{"formula": "Pb3S2Se", "sg": "P-3m1", "xc": "PET-MAD-S 1.6 (machine-learned potential)", "remark": "without LO-TO splitting", "top zone-centre optical mode [cm-1]": 224}
{"formula": "Al₄P₃As", "sg": "Amm2, no. 38", "xc": "GFN1-xTB (tight binding)", "Hill shear modulus [GPa]": 35.66, "Young's modulus E in the Hill approximation [GPa]": 91.41, "highest phonon frequency at q = 0 for the cell used in the calculation [cm-1]": 384.9, "polycrystalline Poisson's ratio ν (Hill average)": 0.282, "empirically estimated Vickers hardness [GPa]": 5.384, "longitudinal acoustic velocity (polycrystalline average) [km s⁻¹]": 6.627}
{"formula": "TaS₂", "sg": "R-3m, no. 166", "case": "2D sheet, 3 layers", "xc": "PBE+D3(BJ)", "cleavage energy [J m⁻²]": 0.56}
{"formula": "Li₉Sb₂As", "sg": "Cmcm, no. 63", "xc": "GGA-PBEsol", "ρ [g/cm3]": 2.885, "average nearest-neighbor distance [Å]": 2.606, "length of lattice vector a [Å]": 13.66, "unit cell dimension b [Å]": 7.901, "length of lattice vector c [Å]": 8.122, "average distance from Sb to its 11 nearest neighbors [Å]": 2.849}
{"formula": "MgCdTi₂O₆", "sg": "R3, no. 146", "xc": "GGA-PBEsol", "ε_s": 27.6}
{"formula": "HfGeSi2O8", "sg": "Pmmm", "xc": "GGA-PBE", "remark": "doubtful: the cell and its end members may not have kept one structure", "formation energy referenced to the Pmmm phases of GeSiO₄ and HfSiO₄ [meV atom⁻¹]": 33.07}
{"formula": "YScAl2N4", "sg": "Pmmm", "xc": "PET-OMAD-S (machine-learned potential)", "formation energy from the elements [eV per atom]": -1.35}
{"formula": "(010)-oriented Ga₂AsP surface", "sg": "Cm, no. 8", "case": "17.6 Å film", "xc": "GGA-PBEsol", "average nearest-neighbor distance [Å]": 2.364, "extent of the slab's atomic coordinates along the surface normal [Å]": 16.22, "closest atom–atom distance [Å]": 2.296}
{"formula": "Cd₃SeTe₂", "sg": "Cm, no. 8", "case": "As_{Se}, 1 in 5", "xc": "HSE06 hybrid DFT", "remark": "doubtful", "net μ_spin per cell [Bohr magnetons]": 1}
{"formula": "In4Ga4Sb7As", "sg": "Pm", "xc": "GGA-PBE", "mean density of states in a window of roughly ±0.4 eV centred on E_F [states/eV per atom]": 0.077, "formation energy referenced to the R3m phases of InGaSb₂ and InGaAs₂ [meV atom⁻¹]": 18.16}
{"formula": "CdHg2Te3", "sg": "Imm2", "case": "(010) surface, 20.7 Å film", "xc": "Stillinger-Weber (force field)", "surface energy σ [J m⁻²]": 0.42}
{"formula": "InGaS₂", "sg": "P-3m1, no. 164", "case": "2D sheet, 3 layers", "xc": "PBE+D3(BJ)", "theoretical E_g^dir [eV]": 1.389}